{"formula": "(100) face of silicon in the 2×1 reconstruction, with each dimer passivated by one NH2 and one H and NH2 confined to one side of the row", "case": "etch step (*Si)2(*SiH)Si(NH2) + H2O(g) + H2O(g) → (*Si)2(*SiH)Si(OH) + H2O(g) + NH3(g) (H2O replacing NH2, with a second H2O as the proton's relay), 1.18 nm² surface cell", "xc": "transition-state theory on r2SCAN+rVV10", "remark": "this method missed its lab check on barriers", "log10 of the rate constant in s⁻¹ for reaction from the adsorbed state at 25 °C": -2.7, "log10 of the rate constant in s⁻¹ for reaction from the adsorbed state at 250 °C": 2.8, "log10 of the rate constant in s⁻¹ for reaction from the adsorbed state at 600 °C": 5.6}